When the gas-phase reaction LaCl3(OMe2) → LaCl3 + Me2O is calculated with PBE0-D3(BJ), the reactant La-O distance to the leaving group is 2.475 Å, the Wiberg-Mayer bond order to the leaving group (total) is 0.35, the relaxed force constant of the dissociating bond is 77 N/m, the Σq_Bader over the atoms of the leaving ligand, reactant state is 0.06 e and the electronic dissociation energy to frozen fragments is 120 kJ/mol.